DFT results

When neutral O at an interstitial site (O_i) in W4Cr5 (I4/mmm) (supercell size: 27 atoms, chemical potential limit: Cr-rich) is calculated with HSE06 hybrid DFT (remark: doubtful: it includes the strain energy of another functional's geometry), the formation energy is 1.48 eV. We ran r2SCAN+D3(BJ) on a neutral missing Sb atom (v_Sb) (site 2 of 2) in ScBiSb2Te6 (Cm) (30-atom supercell, referenced to the pure elements) and found that its formation energy is 1.74 eV. We ran SevenNet-0 (machine-learned potential) on the neutral Co self-interstitial (Co_i) in Co2Ga3 (P-3m1) (supercell size: 30 atoms, chemical potential limit: Ga-rich) and found that its formation energy is 0.44 eV. We ran DFT (PBEsol) on the neutral Zr self-interstitial (Zr_i) in Zr4GaSi (I422) (24-atom supercell, referenced to the pure elements) and found that its formation energy is 4.83 eV. When a neutral missing Co atom (v_Co) (site 1 of 4) in Mg3HfCo8 (P3m1) (36-atom supercell, referenced to the pure elements) is calculated with SevenNet-0 (machine-learned potential), the formation energy is 1.13 eV. When a neutral missing Cs atom (v_Cs) in elpasolite Cs2NaLaCl6 (Fm-3m) (30-atom supercell, referenced to the pure elements) is calculated with DFT (PBEsol) (remark: doubtful: the cell's symmetry or starting geometry may have kept it from a lower structure), the formation energy is 5.50 eV. When neutral O at an interstitial site (O_i) in Ag14GaGe (Amm2) (32-atom supercell, referenced to the pure elements) is calculated with DFT (PBEsol), the formation energy is -0.88 eV. When a neutral Co-on-Si antisite in CoTi2Si2 (P4/mbm) (30-atom cell, from the pure elements) is calculated with MACE-MPA-0 (machine-learned potential), the formation energy is 1.73 eV. We ran PBEsol+D3(BJ) on neutral O at an interstitial site (O_i) in Cd2Zn5S5Se2 (R3m) (42-atom supercell, referenced to the pure elements) (remark: doubtful: it includes the strain energy of another functional's geometry) and found that its formation energy is 0.36 eV. When neutral O at an interstitial site (O_i) in Sc2Se3 (P-31c) (supercell size: 40 atoms, chemical potential limit: Se-rich) is calculated with AM05 (remark: doubtful: it includes the strain energy of another functional's geometry), the formation energy is -1.76 eV. We ran SCAN on the neutral Mg self-interstitial (Mg_i) in ordered Mg0.625Cd0.375S (P-4) (32-atom supercell, referenced to the pure elements) (remark: doubtful: it includes the strain energy of another functional's geometry) and found that its formation energy is 1.83 eV. When a neutral missing Ge atom (v_Ge) (site 1 of 3) in Y2Pt3CuGe4 (P-4m2) (30-atom supercell, referenced to the pure elements) is calculated with MACE-MPA-0 (machine-learned potential), the formation energy is 0.91 eV.